First-principles data

| formula | symmetry | system | functional | theoretical E_gap [eV] |
|---|---|---|---|---|
| Bi1 Cu1 Mg1 | C2/m | - | HSE06 | 0.00 |
| As1 B6 P3 Sb2 | P1 | - | HSE12s | 1.17 |
| HfSn2 | Cmcm | - | HSEsol+SOC | 0.00 |
| Ag1 W7 | C2/m | - | SCAN+rVV10 | 0.00 |
| Cd1 Mg2 Se3 | Cc | - | HSE06 | 2.91 |
| Mg4 S4 Te1 Zn1 | I-4 | - | B3LYP | 4.11 |
| Ga2 In2 N1 Sb3 | Pmm2 | - | HSE06 | 0.00 |
| SiH4 | I-43m | - | LDA | 5.63 |
| I6 La1 Na2 Tl1 | R3 | - | LDA | 2.87 |
| Sb2 Zn1 | Pna21 | - | HSE06 | 1.28 |
| Ca1 Pb1 Te2 | P4/mmm | with the lattice vectors of CaSnTe2 | ωB97X | 5.04 |
| C1 Pb1 Si4 | Imm2 | uniaxial [010] strain of -3.6% | mBEEF | 0.00 |